DFT results

1. ZrSn2S3Se3 [P3m1, trigonal], on the lattice of ZrPt2S3Se3: rVV10 calculated Eg 0.00 eV
2. antimony sulfobromide [C2/m, monoclinic], at 2 GPa: vdW-DF2 lowest optical-branch frequency at the BZ center (negative for an imaginary mode) 39.40 cm^-1
3. La5Lu3O12 [Pm, monoclinic]: MACE-MPA-0+D3(BJ) (machine-learned potential) heat of formation -3.63 eV per atom
4. AgAl3P2Te2 [P-4m2, tetragonal]: PET-MAD-S 1.6 (machine-learned potential) (remark: without LO-TO splitting) top zone-centre optical mode 421 cm^-1
5. Li2AgAsS4 [I-42m, tetragonal]: GGA-PBEsol ΘD (elastic) 249.0 K
6. Ti3Se4Te2 [P3m1], on the lattice of Hf3Se4Te2: r2SCAN+D3(BJ) average nearest-neighbor distance ⟨dNN⟩ 2.642 angstrom, average distance from the Ti site to its 6 nearest neighbors 2.672 angstrom
7. A15 V3Ge [Pm-3n], -1.5% uniaxial strain along [001]: rev-vdW-DF2 lowest optical-branch frequency at the BZ center (negative for an imaginary mode) 129.1 cm^-1
8. Ti2W [I4/mmm]: HSE lowest optical-branch frequency at the BZ center (negative for an imaginary mode) 161.5 cm^-1